Calculated properties

## N4 P1 Sc5 (C2/m, no. 12), uniaxial strain ∥ [010]: -1%
PBE results
mean density of states in a window of roughly ±0.2 eV centred on EF: 0.088 states/eV per atom
strain-induced change in total energy: 1.199 meV/atom
stress along the uniaxial loading direction (positive for tension): -2.876 GPa

## As1 In2 N1 (P3m1, no. 156)
r2SCAN+D4 results
mean density of states in a window of roughly ±0.2 eV centred on EF: 0.159 states/eV per atom
Fermi velocity averaged over the Fermi surface: 3.883 10⁵ m/s

## La2RuAlO6 (I4/m)
r²SCAN results
mean density of states in a window of roughly ±0.2 eV centred on EF: 0.379 states/eV per atom
spin polarization ratio near the Fermi energy: -99.74 %
maximum atom-resolved spin moment: 0.761 μB

## Au5Sn (R32)
WC results
mean density of states in a window of roughly ±0.2 eV centred on EF: 0.288 states/eV per atom

## Mo1 Nb1 Si6 W1 (Fmm2, no. 42)
PBE+SOC results
mean density of states in a window of roughly ±0.2 eV centred on EF: 0.291 states/eV per atom

## Ag2 Au1 In1 Ni1 (R3m, no. 160)
PBEsol results
mean density of states in a window of roughly ±0.2 eV centred on EF: 0.433 states/eV per atom

## Au1 In1 S1 Se1 (R3m, no. 160)
TPSS results
mean density of states in a window of roughly ±0.2 eV centred on EF: 0.474 states/eV per atom
Fermi velocity averaged over the Fermi surface: 5.108 10⁵ m/s

## Hf1 N5 Nb2 Zr2 (R3m, no. 160), uniaxial strain ∥ [0001]: +0.5%
r²SCAN results
mean density of states in a window of roughly ±0.2 eV centred on EF: 0.339 states/eV per atom
strain-induced change in total energy: 0.235 meV/atom
stress along the uniaxial loading direction (positive for tension): 1.494 GPa

## Ba2 Ca1 Re1 S6 (I4/m, no. 87), -3% strain along the [001] axis, no transverse cell relaxation
rev-vdW-DF2 results
mean density of states in a window of roughly ±0.2 eV centred on EF: 0.472 states/eV per atom

## Cu3 O4 Zn1 (P4mm, no. 99)
r2SCAN+D3(BJ) results
mean density of states in a window of roughly ±0.2 eV centred on EF: 0.349 states/eV per atom

## Ni1 Ti1 Zn2 (Fm-3m, no. 225)
r²SCAN results
mean density of states in a window of roughly ±0.2 eV centred on EF: 0.481 states/eV per atom
Fermi velocity averaged over the Fermi surface: 2.979 10⁵ m/s

## Cs1 O1 Se1 Ti1 (Pmm2, no. 25)
optB88-vdW results
mean density of states in a window of roughly ±0.2 eV centred on EF: 0.534 states/eV per atom
Fermi velocity averaged over the Fermi surface: 2.173 10⁵ m/s
spin polarization ratio near the Fermi energy: 58.37 %
maximum atom-resolved spin moment: 0.696 μB

## Hf3 Ta2 (P3m1, no. 156)
rSCAN results
mean density of states in a window of roughly ±0.2 eV centred on EF: 1.203 states/eV per atom

## Ge1 Sb2 Se2 Te2 (R-3m, no. 166)
LDA results
mean density of states in a window of roughly ±0.2 eV centred on EF: 0.424 states/eV per atom

## ordered Al0.75In0.25 (Pm-3m, no. 221), (111) biaxial strain, ε = +1.5%
LDA results
mean density of states in a window of roughly ±0.2 eV centred on EF: 0.441 states/eV per atom
average in-plane stress (σxx + σyy)/2 (tensile > 0): 1.036 GPa

## Pd1 Pt1 Si1 (Pm, no. 6)
RPBE results
mean density of states in a window of roughly ±0.2 eV centred on EF: 0.212 states/eV per atom

## Co1 Cu1 (P-6m2, no. 187), uniaxial strain ∥ [11-20]: +2%
WC results
mean density of states in a window of roughly ±0.2 eV centred on EF: 1.037 states/eV per atom
Fermi velocity averaged over the Fermi surface: 3.066 10⁵ m/s
spin polarization ratio near the Fermi energy: -65.59 %
maximum atom-resolved spin moment: 1.579 μB

## La3 Tl1 (Pm-3m, no. 221), (001) biaxial strain, ε = +0.5%
PBEsol results
mean density of states in a window of roughly ±0.2 eV centred on EF: 1.380 states/eV per atom
strain-induced change in total energy: 0.248 meV/atom
average in-plane stress (σxx + σyy)/2 (tensile > 0): 0.266 GPa

## Ge2 Ni1 Pt1 (P2_1/m, no. 11)
LDA results
mean density of states in a window of roughly ±0.2 eV centred on EF: 0.353 states/eV per atom

## N4 Nb1 Ta2 V1 (P3m1, no. 156)
PBE results
mean density of states in a window of roughly ±0.2 eV centred on EF: 0.360 states/eV per atom

## Ge2 La1 Ru2 (I4/mmm, no. 139), same cell size and shape as LaMn2Ge2
PBEsol results
mean density of states in a window of roughly ±0.2 eV centred on EF: 0.671 states/eV per atom

## Co5 Ir1 (Amm2, no. 38), at a pressure of 1.5 GPa
PBE results
remark: doubtful
mean density of states in a window of roughly ±0.2 eV centred on EF: 1.096 states/eV per atom

## HfFeGe (P-62m), -3% biaxial strain in the (10-10) plane
rev-vdW-DF2 results
mean density of states in a window of roughly ±0.2 eV centred on EF: 0.552 states/eV per atom

## Al1 In2 O6 Sc1 (P4/mmm, no. 123)
PBE results
mean density of states in a window of roughly ±0.2 eV centred on EF: 0.388 states/eV per atom